Crystal  Symmetry  System  Method  Remark  Surface energy [J/m2]
Y4ZrN5  No. 87  (310) surface  r2SCAN+rVV10  -  1.44
N6SO2  No. 15  (201) surface  r2SCAN+rVV10  -  0.13
Mg3MoN4  Pmn21  (110) surface  DFT (r2SCAN)  -  1.28
defect stannite zinc gallium selenide  -  (110) surface  r2SCAN+rVV10  -  0.73
Zn26SnO27  F-43m  (110) surface  DFT (r2SCAN)  -  0.98
LuY17Ir6O36  No. 1  (001) surface  DFT (r2SCAN)  -  1.34
Gd5Si2BO13  No. 6  (11-1) surface  DFT (r2SCAN)  -  1.45
trirutile LiTaWO6  -  (001) surface  r2SCAN+rVV10  -  0.44
Ca7Cu16CrS16  No. 12  (111) surface  DFT (r2SCAN)  -  0.37
LaFe2Si2  No. 139  (001) surface  DFT (r2SCAN)  -  1.42
NaTmMo2O8  No. 126  (212) surface  DFT (r2SCAN)  -  0.54
MoCr7  No. 166  (01-15) surface  DFT (r2SCAN)  -  2.97
Ti6ZnSb  No. 200  (211) surface  DFT (PBEsol)  -  1.88
Zr3O3N2  Cmcm  (023) surface  DFT (r2SCAN)  -  1.18
LuZn3N3  P63/mmc  (0001) surface  DFT (r2SCAN)  may be polar  1.51
TiW3  Immm  (015) surface  DFT (r2SCAN)  -  3.43